First-principles data

formula, space group, case, theory, remark, result
planar-constrained hexagonal h-ZnO with 58.3% of the cations replaced by Mg, -, "σ = 0, single SQS configuration, Mg28Zn20O48", LDA, the same calculation in HSE06 missed its lab check, calculated band gap (counting any defect levels) 1.91 eV
amorphous form of InGaZnO4, -, "Zn atom (bonded to 4 O; 3.60 Å from the defect) at an O vacancy (charge 0; the missing O was bonded to 1 Ga and 2 Zn; nearest metals Zn at 1.8 Å, Zn at 2.4 Å, Ga at 3.5 Å, Zn at 3.6 Å and Zn at 3.6 Å)", HSE06 on r2SCAN geometries, "such values missed their lab check; a learned potential made the glass; it may ionize in a larger cell; includes a lasting rearrangement of the glass; the sign means little, as η is near 1", quadrupole coupling C_Q of ⁶⁷Zn -44.1 MHz
C6H6 adsorbed on Rh(111) precovered with 7.9 CO per nm², -, 1.01 nm² cell, rev-vdW-DF2, -, net Bader charge on the adsorbate 0.23 e; work function change on adsorption -0.89 eV; highest harmonic wavenumber of the adsorbate 3141 cm-1
adsorbed GaCl3 on the distorted bare c-TaN(100) surface, -, "adsorbed as the whole molecule, 0.65 per square nanometre", rev-vdW-DF2, "the same calculation in r2SCAN+rVV10 missed its lab check; partly dissociated, with a bond stretched by over 18%; the thin slab distorts; counts from the monomer, though the vapour can be largely dimers; the surface is metastable, as it has a lower form; at best metastable, as a reacted form is lower in r2SCAN+rVV10", adsorption energy (negative if bound) -4.01 eV
(2×1)-reconstructed Si(100) with each dimer atom capped by a single H compared with amorphous SiO2 bearing 4.1 OH/nm², -, "initial uptake of bis(cyclopentadienyl)dimethylhafnium with no inhibitor, precursor pressure of 10 Pa", transition-state theory on r2SCAN+rVV10 (no better than guessing on published processes), "this method missed its lab check on sticking probabilities; first steps on ideal surfaces, not a film's selectivity; one patch of a glass that a learned potential made; the slab has a lower form; this approach missed its lab check on selectivity", log10 of the uptake rate on H-terminated Si over that on SiO2 (150 °C) -12.6; log10 of the uptake rate on H-terminated Si over that on SiO2 (250 °C) -11.3; log10 of the uptake rate on H-terminated Si over that on SiO2 (350 °C) -10.2
ZnSe, -, W_Zn, HSE06, -, zero phonon line (electron capture at charge +2) 1.28 eV; relaxation energy (electron capture at charge +2) 0.38 eV; mean phonon energy (electron capture at charge +2) 22 meV; lower bound on the Huang Rhys factor (electron capture at charge +2) 17.0; classical barrier to nonradiative capture (electron capture at charge +2) 0.55 eV; emission peak if radiative (electron capture at charge +2) 0.91 eV
rutile GeO2, -, "stress-free, space group P42/mnm, the ideal rutile cell's axes a ≤ b", GGA-PBEsol, the same calculation in r2SCAN+rVV10 missed its lab check, soft-mode frequency along a 285 cm-1; soft-mode frequency along b 285 cm-1; soft-mode frequency along c 486 cm-1; soft-mode share of the ionic permittivity along a 0.84; soft-mode share of the ionic permittivity along b 0.84; soft-mode share of the ionic permittivity along c 1
a shorted capacitor of tetragonal (P4mm) BaTiO3 (001) between VN(001) electrodes, -, "17 cation planes thick, ending in BaO, rock-salt VN strained to fit the film, abrupt single-domain model, planes counted from the interface that the polarization points away from", r2SCAN+rVV10, not checked against measurements, mean cation Bader charge in cation plane 1 1.50 e; mean cation Bader charge in cation plane 2 2.18 e; mean cation Bader charge in cation plane 3 1.56 e; mean cation Bader charge in cation plane 4 2.25 e; mean cation Bader charge in cation plane 5 1.56 e; mean cation Bader charge in cation plane 6 2.27 e
gas-phase dissociation MoCl4(NEt2)⁻ → MoCl3(NEt2) + Cl⁻, -, -, ωB97M-V//ωB97X-D3(BJ), not checked against measurements, dissociation energy at 0 K 2.34 eV
α-cristobalite SiO2(101) with a single-silanol density of 4.9 nm⁻², -, "band of the symmetric Hf-C stretch of CH bonded to two C and Hf (mixed with the skeletal bend at N bonded to two C and Hf; skeletal bend at HfH bonded to five C, N and O; 2 modes per cell) at the reacting site after the step O-Hf(C5H5)(NMe2)2* → O-HfH(C5H5)(NMe2)* + MeN=CH2 (earlier: HfCp(NMe2)3 binds at O-H and loses NMe2 as HNMe2), cell area 1.6 nm²", GGA-PBEsol, "such values missed their lab check in r2SCAN+rVV10; the product may have lower forms; less sure, as it couples to atoms that were held", harmonic wavenumber (intensity-weighted mean) 304 cm-1
H/Si(100)-(2×1) at 1 ML coverage (one H on each dimerized Si), -, "band of the Si-H stretch of SiH bonded to three Si (4 modes per cell) at the reacting site before the step Si-H* + RuCp2 → Si-Ru(C5H5)* + CpH, cell area 1.2 nm²", r2SCAN+rVV10, "not checked against measurements; this method's intensities are noisy on Si and Ge, and weak ones by twofold or more", "infrared intensity (per cell, field normal to the surface) 72 km/mol"
the fifth transition state in the aqueous cleavage of the Si-N bond of Si(NHSiH3)2F-NHSiH3 (a cluster model of silicon nitride) by HF with H3PO4, -, "3 further explicit waters, etchant at 1 mol/L, its parts already together, associative path; at this point: Si-N breaks", B3LYP-D4/C-PCM, -, Si-N distance (bond to the leaving group) 2.924 Å; magnitude of the imaginary frequency 130 cm-1
gas-phase dissociative electron attachment e⁻ + RhCp(NCMe) → Rh(NCMe)⁻ + Cp, -, NCMe: acetonitrile, PBE0-D3(BJ)//ωB97X-D3(BJ), not checked against measurements; a ground state's spin is unsure, thermochemical threshold energy at 0 K 2.35 eV
"NiO (100) surface, no adsorbates", -, "reaction Ni* + Ga(CH3)3(g) → [1 Ga in Ni's place, with 1 CH3 adsorbed]* + Ni(CH3)2(g) at a top Ni atom (originally bonded to 5 O), 1.38 nm² surface cell", r2SCAN+rVV10, not checked against measurements; another spin state is close in energy, reaction energy of the conversion 1.21 eV
CH4 adsorbed on the hydroxylated anatase TiO2 (001) surface (4.7 terminal OH nm⁻²), -, "adsorbed as the whole molecule, 0.78 per square nanometre", r2SCAN+rVV10, the real surface's reconstruction is left out, deformation energy of the surface 0.00 eV; deformation energy of the adsorbate 0.00 eV; interaction energy of the deformed adsorbate and surface -0.19 eV; nonlocal dispersion term of the adsorption energy -0.09 eV; zero-point energy change on adsorption 0.03 eV; highest harmonic wavenumber of the adsorbate 3144 cm-1
fluorinated α-Al2O3(0001) with 10.2 F/nm², -, "reaction Al* + 3 F* + 2 SiBr4(g) → Al vacancy + AlFBr2(g) + 2 SiFBr3(g) at a top Al atom (originally bonded to 3 F and 3 O), rebuilt surface structure, A_cell = 1.37 nm²", r2SCAN+rVV10, "this method missed its lab check on which materials etch; the starting site has a lower form; the surface has many rebuilt forms, and lower ones may exist", overall reaction energy per atom removed 4.07 eV
"P-doped Ge (Fd-3m, 2.0×10²⁰ cm⁻³, 0.463 at.% substitutional P)", -, "neutral dopants in a periodic supercell, undoped r2SCAN lattice parameters, without SOC, CBM taken at L", r²SCAN, not checked against measurements; the sampled k-points may miss some valleys, Fermi level above the conduction band edge (undoped host with as many electrons in jellium) 0.211 eV
elementary step Hf(HN(CH3)2)(NH2)* ⟶ Hf(NH2)* + HN(CH3)2* on Hf/N-terminated HfN(100), -, -, harmonic transition-state theory on optB88-vdW//rev-vdW-DF2, "the same calculation in rev-vdW-DF2 missed its lab check on barriers; the program warned about an electronic state; no saddle, as the path falls straight to the products", "log10 of the forward rate constant in s⁻¹ (200 °C) 4.2; log10 of the forward rate constant in s⁻¹ (300 °C) 5.5; log10 of the forward rate constant in s⁻¹ (400 °C) 6.4; log10 of the backward rate constant in s⁻¹ (300 °C, per site at unit coverages) 6.8"
"SiI3* → SiI2* + I* on C49 TiSi2(021) (Si-terminated, a < c < b setting)", -, -, RPBE//rev-vdW-DF2, the surface itself rearranges; an adsorbate has partly split; DFT didn't follow the whole path; the saddle is mainly another motion than the bond's breaking, activation barrier from the adsorbed reactant 0.06 eV
TiN, Fm-3m, "O randomly substituted for N, 12.0 defects per 100 lattice sites, i.e. 24% of the N sublattice", GGA-PBEsol, -, "root-mean-square displacement of the atoms from their lattice sites 0.07 Å; largest principal strain against the perfect crystal at equal volume (in any cell, uncertain by up to 2 points) 0.1 %"
the transition state of the gas-phase reaction Zr(N(CH3)2)4 + cyclo[CH2SiH2CH2SiH2] → Zr(CH2SiH2CH2SiH2N(CH3)2)(N(CH3)2)3, -, singlet path; second reactant: a molecular model of a carbosilane ring of two Si; surface modeled: a low-k organosilicate, ωB97X-D3(BJ), "another of the model's groups binds in the highest saddle, which may lie too low", Zr-N distance (breaking bond) 2.33 Å; Zr-N Mayer bond order (breaking bond) 0.34; Si-C distance (breaking bond) 2.14 Å; Si-C Mayer bond order (breaking bond) 0.66; Zr-C distance (forming bond) 2.58 Å; Zr-C Mayer bond order (forming bond) 0.33
otherwise H-covered Ge/Si(001)-(2×1) with 1 ML Ge, -, "reaction Cl* + H* → HCl(g) (recombinative desorption; both atoms leave one Ge atom) with both atoms from the first of two neighbouring top atoms that aren't dimerised (GeH-Cl and GeH-H), 2.36 nm² surface cell", r2SCAN+rVV10, this method missed its lab check on barriers, activation barrier 1.86 eV; reverse barrier (from the adsorbed products) 0.61 eV
ceria (CeO2), Fm-3m, "P on Ce's site, with the pure elements as reservoirs", rev-vdW-DF2 with HSE06 band edges, not checked against measurements, formation energy with Fermi level in mid gap 5.38 eV; most stable charge with Fermi level in mid gap 1 e
"threefold-coordinated Si atom with one dangling bond and three N neighbours, near the interface between Si3N4 and the polar faces of Al0.25Ga0.75N", -, "1.0 Å into the amorphous Si3N4 from interface 2, the N face, (000-1), of Al0.25Ga0.75N against Si3N4, total charge 0, reaction: among the atoms of Si• + HCl, a step that breaks N-Si and Si-H and forms N-H and Si-Cl", r²SCAN, one path at one site in one model; a more direct path may be much lower; not checked against measurements, forward barrier 1.17 eV